OH-terminated amorphous HfO2 (6.7 OH nm⁻²), band of the antisymmetric Hf-O stretch of OH bonded to two Hf (mixed with the Hf-O stretch of O bonded to two Hf; the lower in wavenumber of 2 such; 2 modes per cell) at the reacting site after the step O-HfCl3* + H2O → O-HfCl2(OH)* + HCl (earlier: HfCl4 binds at O-H and loses Cl as HCl), 1.2 nm² per periodic cell
functional: r2SCAN+rVV10
remark: not checked against measurements; one small patch, and a learned potential made the glass; the product may have lower forms; less sure, as it couples to atoms that were held
integrated IR absorption intensity per cell, polarised along the surface normal: 2.6 km/mol

hydroxylated α-cristobalite SiO2(101) (single silanols, 4.9 OH/nm²), band of the symmetric C-H stretch of CH3 bonded to O (3 modes per cell) at the reacting site before the step O-Hf(OMe)3* + H2S → O-Hf(OMe)2(SH)* + MeOH (earlier: Hf(OMe)4 monomer binds at O-H and loses OMe as MeOH), 1.6 nm² per periodic cell
functional: DFT (PBEsol)
remark: not checked against measurements; rough, from few k-points
in-plane infrared intensity Ix + Iy per cell: 130 km/mol